We ran GGA-PBEsol on Sn3Nb4Ca4Ge (space group Amm2) and found that its formation energy per atom is -0.37 eV atom⁻¹.
When Cd2MgSe3 (space group P-3m1) is calculated with MS2 (remark: doubtful: it includes the strain energy of another functional's geometry), the formation energy per atom is -0.76 eV atom⁻¹.
When In4Se5S3 (space group Cm) is calculated with r2SCAN+D3(BJ), the formation energy per atom is -0.56 eV atom⁻¹.
When AlIn5P4Sb2 (space group Pm) is calculated with SG4, the formation energy per atom is -0.09 eV atom⁻¹.
When FeZnNa2F6 (space group Amm2) is calculated with r²SCAN (remark: doubtful: it includes the strain energy of another functional's geometry), the formation energy per atom is -2.70 eV atom⁻¹.
When BiTa3K3CsO12 (space group R-3m) is calculated with r²SCAN, the formation energy per atom is -2.45 eV atom⁻¹.
We ran DFT-LDA on La2S3 (lanthanum sulfide) (space group R-3c) and found that its formation energy per atom is -2.21 eV atom⁻¹. Experiment gives La2S3 (phase not stated) a formation enthalpy of -1284 kJ/mol, or -2.662 eV/atom (298 K).
When LuPd2Si (space group Pnma) is calculated with r²SCAN, the formation energy per atom is -1.00 eV atom⁻¹.
We ran GGA-PBEsol on Pd4LaSr3As4 (space group C2/m) and found that its formation energy per atom is -1.05 eV atom⁻¹.
We ran SCAN on HgTl2Br4 (space group C2/m) (remark: doubtful: it includes the strain energy of another functional's geometry) and found that its formation energy per atom is -0.84 eV atom⁻¹.
We ran HSE on GaSc4GeC2 (space group P-6m2) (remark: doubtful: it includes the strain energy of another functional's geometry) and found that its formation energy per atom is -0.73 eV atom⁻¹.
We ran TPSS on HfTa3O8 (space group Pmmm) (remark: doubtful: it includes the strain energy of another functional's geometry) and found that its formation energy per atom is -2.77 eV atom⁻¹.
When Ti2Si3Ge (space group C2) is calculated with PET-MAD-S 1.6 (machine-learned potential), the formation energy per atom is -0.48 eV atom⁻¹.
We ran DFT-LDA on Pd4FeZr (space group F-43m) (remark: doubtful: it includes the strain energy of another functional's geometry) and found that its formation energy per atom is -0.16 eV atom⁻¹.
When Sr2BiSbO6 (space group R3) is calculated with GGA-PBEsol, the formation energy per atom is -2.14 eV atom⁻¹.
We ran r2SCAN+SOC on Pd8PtAs2 (space group C2/m) (remark: doubtful: it includes the strain energy of another functional's geometry) and found that its formation energy per atom is -0.24 eV atom⁻¹.
We ran r²SCAN on CaLaS2 (space group P4/mmm) and found that its formation energy per atom is -2.42 eV atom⁻¹.
When AuCu3Pd (space group Cm) is calculated with DFT-LDA (remark: doubtful: it includes the strain energy of another functional's geometry), the formation energy per atom is -0.06 eV atom⁻¹.
We ran vdW-DF3-opt1 on AlTi3Rh6Ir6 (space group Fmm2) (remark: doubtful: it includes the strain energy of another functional's geometry) and found that its formation energy per atom is -0.63 eV atom⁻¹.
We ran DFT-LDA on GaBP2 (space group P3m1) (remark: doubtful: it includes the strain energy of another functional's geometry) and found that its formation energy per atom is -0.13 eV atom⁻¹.
We ran r²SCAN on Pt3Fe3V2 (space group C222) (remark: doubtful: it includes the strain energy of another functional's geometry) and found that its formation energy per atom is -0.37 eV atom⁻¹.
When Al2Tl4Mg2Ca (space group C2/m) is calculated with r²SCAN, the formation energy per atom is -0.01 eV atom⁻¹.
When Ga5Mg6N (space group R-3c) is calculated with r2SCAN+SOC, the formation energy per atom is -0.26 eV atom⁻¹.
We ran BEEF-vdW on Ga3Fe13 (space group Amm2) (remark: doubtful: it includes the strain energy of another functional's geometry) and found that its formation energy per atom is -0.08 eV atom⁻¹.